Calculated properties

crystal & case & functional & remark & result \\
\hline
the gas-phase reaction Hf(CH3O)3Cp + SiH(NH2)3 → HfH(CH3O)2Cp + Si(NH2)3(OCH3) & second reactant: a molecular model of a hydride on nitride; surface modeled: silicon nitride & transition-state theory with Eckart tunneling on PW6B95-D3(BJ)//ωB97X-D3(BJ) & not checked against measurements; another of the model's groups binds in the highest saddle, which may lie too low; overstated, as the saddle lies below the reactants & log10 of the high-pressure-limit rate constant (cm³ molecule⁻¹ s⁻¹) at 100 °C -16.8; log10 of the high-pressure-limit rate constant (cm³ molecule⁻¹ s⁻¹) at 200 °C -17.0; log10 of the high-pressure-limit rate constant (cm³ molecule⁻¹ s⁻¹) at 300 °C -17.0; log10 of the high-pressure-limit rate constant (cm³ molecule⁻¹ s⁻¹) at 400 °C -17.0 \\
the gas-phase reaction Al(CH3)3 + cyclo[CH2SiH2CH2SiH2] → Al(CH2SiH2CH2SiH2CH3)(CH3)2 & second reactant: a molecular model of a carbosilane ring of two Si; surface modeled: a low-k organosilicate & transition-state theory with Eckart tunneling on PBE0-D3(BJ)//ωB97X-D3(BJ) & not checked against measurements & log10 of the high-pressure-limit rate constant (cm³ molecule⁻¹ s⁻¹) at 100 °C -26.7; log10 of the high-pressure-limit rate constant (cm³ molecule⁻¹ s⁻¹) at 200 °C -24.3; log10 of the high-pressure-limit rate constant (cm³ molecule⁻¹ s⁻¹) at 300 °C -22.6; log10 of the high-pressure-limit rate constant (cm³ molecule⁻¹ s⁻¹) at 400 °C -21.5 \\
gas-phase addition reaction of MoO2Cl2 with SiH4 giving Mo(SiH3O)(OH)Cl2 & - & transition-state theory with Eckart tunneling on ωB97M-V//ωB97X-D3(BJ) & not checked against measurements; needs a change of spin, so may be far slower; may be far slower at low pressure; a path in another spin may be far faster & log₁₀ k_∞ at 100 °C (singlet PES, k_∞ in cm³ molec⁻¹ s⁻¹) -38.2; log₁₀ k_∞ at 200 °C (singlet PES, k_∞ in cm³ molec⁻¹ s⁻¹) -33.2; log₁₀ k_∞ at 300 °C (singlet PES, k_∞ in cm³ molec⁻¹ s⁻¹) -29.7; log₁₀ k_∞ at 400 °C (singlet PES, k_∞ in cm³ molec⁻¹ s⁻¹) -27.3 \\
gas-phase abstraction reaction of H atoms with MoCl4 to give MoCl3 and HCl & - & transition-state theory with Eckart tunneling on CCSD(T)//ωB97X-D3(BJ) & not checked against measurements; overstated, as the saddle lies below the reactants; its basis overbinds saddles with such heavy atoms, so the barrier is probably too low & log10 of the high-pressure-limit rate constant (cm³ molecule⁻¹ s⁻¹) at 100 °C -10.0; log10 of the high-pressure-limit rate constant (cm³ molecule⁻¹ s⁻¹) at 200 °C -10.1; log10 of the high-pressure-limit rate constant (cm³ molecule⁻¹ s⁻¹) at 300 °C -10.1; log10 of the high-pressure-limit rate constant (cm³ molecule⁻¹ s⁻¹) at 400 °C -10.1 \\
gas-phase reaction WF6 + HOSiH2OSiH2OH → W(OSiH2OSiH2OH)F5 + HF & path: proton relay through the neighboring OH; second reactant: a molecular model of a pair of neighbouring silanols; surface modeled: silica & transition-state theory with Eckart tunneling on PW6B95-D3(BJ)//ωB97X-D3(BJ) & not checked against measurements; the direct proton transfer may be lower & log10 of the high-pressure-limit rate constant (cm³ molecule⁻¹ s⁻¹) at 100 °C -24.2; log10 of the high-pressure-limit rate constant (cm³ molecule⁻¹ s⁻¹) at 200 °C -22.7; log10 of the high-pressure-limit rate constant (cm³ molecule⁻¹ s⁻¹) at 300 °C -21.7; log10 of the high-pressure-limit rate constant (cm³ molecule⁻¹ s⁻¹) at 400 °C -20.9 \\
Al(CH3)2 + NH3 abstraction channel of the gas-phase AlH(CH3)2 + NH2 reaction & - & transition-state theory with Eckart tunneling on PW6B95-D3(BJ)//ωB97X-D3(BJ) & in ωB97M-V at 300 °C it's limited by collisions, so only an upper bound; overstated, as the saddle lies below the reactants & log10 of the high-pressure-limit rate constant (cm³ molecule⁻¹ s⁻¹) at 100 °C -9.2; log10 of the high-pressure-limit rate constant (cm³ molecule⁻¹ s⁻¹) at 200 °C -9.2; log10 of the high-pressure-limit rate constant (cm³ molecule⁻¹ s⁻¹) at 300 °C -9.1; log10 of the high-pressure-limit rate constant (cm³ molecule⁻¹ s⁻¹) at 400 °C -9.1 \\
the gas-phase abstraction B(CH3)3 + H → B(CH2)(CH3)2 + H2 & - & transition-state theory with Eckart tunneling on PW6B95-D3(BJ)//ωB97X-D3(BJ) & - & log10 of the high-pressure-limit rate constant (cm³ molecule⁻¹ s⁻¹) at 100 °C -12.4; log10 of the high-pressure-limit rate constant (cm³ molecule⁻¹ s⁻¹) at 200 °C -11.9; log10 of the high-pressure-limit rate constant (cm³ molecule⁻¹ s⁻¹) at 300 °C -11.6; log10 of the high-pressure-limit rate constant (cm³ molecule⁻¹ s⁻¹) at 400 °C -11.3 \\
insertion reaction HfF4 + SiH2 → Hf(SiH2F)F3 in the gas phase & - & transition-state theory with Eckart tunneling on ωB97M-V//ωB97X-D3(BJ) & this method missed its lab check on rates; in ωB97M-V at 300 °C it's limited by collisions, so only an upper bound; overstated, as the saddle lies below the reactants; may be far slower at low pressure & log10 of the high-pressure-limit rate constant (cm³ molecule⁻¹ s⁻¹) at 100 °C -9.4; log10 of the high-pressure-limit rate constant (cm³ molecule⁻¹ s⁻¹) at 200 °C -9.3; log10 of the high-pressure-limit rate constant (cm³ molecule⁻¹ s⁻¹) at 300 °C -9.3; log10 of the high-pressure-limit rate constant (cm³ molecule⁻¹ s⁻¹) at 400 °C -9.2 \\
the gas-phase protolysis RhCp(CO)2 + HCOOH → Rh(HCOO)(CO)2 + CpH & - & transition-state theory with Eckart tunneling on r2SCAN-D4//ωB97X-D3(BJ) & the same calculation in ωB97M-V missed its lab check on rates; part of the path wasn't followed, so the barrier may be higher & log10 of the high-pressure-limit rate constant (cm³ molecule⁻¹ s⁻¹) at 100 °C -24.7; log10 of the high-pressure-limit rate constant (cm³ molecule⁻¹ s⁻¹) at 200 °C -22.7; log10 of the high-pressure-limit rate constant (cm³ molecule⁻¹ s⁻¹) at 300 °C -21.3; log10 of the high-pressure-limit rate constant (cm³ molecule⁻¹ s⁻¹) at 400 °C -20.3 \\
the gas-phase reaction HCl + SiH(NH2)3 → H2 + SiCl(NH2)3 & second reactant: a molecular model of a hydride on nitride; surface modeled: silicon nitride & transition-state theory with Eckart tunneling on PBE0-D3(BJ)//ωB97X-D3(BJ) & not checked against measurements & log10 of the high-pressure-limit rate constant (cm³ molecule⁻¹ s⁻¹) at 100 °C -24.5; log10 of the high-pressure-limit rate constant (cm³ molecule⁻¹ s⁻¹) at 200 °C -22.2; log10 of the high-pressure-limit rate constant (cm³ molecule⁻¹ s⁻¹) at 300 °C -20.7; log10 of the high-pressure-limit rate constant (cm³ molecule⁻¹ s⁻¹) at 400 °C -19.5 \\
the gas-phase ligand exchange TiBr4 + SiH3N(CH3)2 → Ti(N(CH3)2)Br3 + SiH3Br & - & transition-state theory with Eckart tunneling on r2SCAN-D4//ωB97X-D3(BJ) & not checked against measurements & log10 of the high-pressure-limit rate constant (cm³ molecule⁻¹ s⁻¹) at 100 °C -23.0; log10 of the high-pressure-limit rate constant (cm³ molecule⁻¹ s⁻¹) at 200 °C -21.4; log10 of the high-pressure-limit rate constant (cm³ molecule⁻¹ s⁻¹) at 300 °C -20.3; log10 of the high-pressure-limit rate constant (cm³ molecule⁻¹ s⁻¹) at 400 °C -19.6 \\
the gas-phase ligand exchange NbBr5 + Al(C2H5)3 → Nb(C2H5)Br4 + Al(C2H5)2Br & - & transition-state theory with Eckart tunneling on ωB97M-V//ωB97X-D3(BJ) & not checked against measurements; overstated, as the saddle lies below the reactants & log10 of the high-pressure-limit rate constant (cm³ molecule⁻¹ s⁻¹) at 100 °C -9.6; log10 of the high-pressure-limit rate constant (cm³ molecule⁻¹ s⁻¹) at 200 °C -9.7; log10 of the high-pressure-limit rate constant (cm³ molecule⁻¹ s⁻¹) at 300 °C -10.3; log10 of the high-pressure-limit rate constant (cm³ molecule⁻¹ s⁻¹) at 400 °C -11.1 \\